Simulation summary

When the reaction MoO2(acac)2(g) + 2 N2H4(g) → Mo(s) + 4 HCN(g) + 6 CO(g) + 9 H2(g) (acac: acetylacetonate) is calculated with ωB97M-V with measured sublimation enthalpies (remark: this method missed its lab check), the ΔHr at 298 K is 9.57 eV.
We ran ωB97M-V/SMD//B3LYP-D4 with 12 explicit outer waters on aqueous [MoO2(PO4)(OH)(H2O)]²⁻ (octahedral, singlet, ligand bound by 2 phosphoryl O; ligand, in any protonation state: phosphate) and found that its total IAO charge on the outer water molecules is -0.45 e.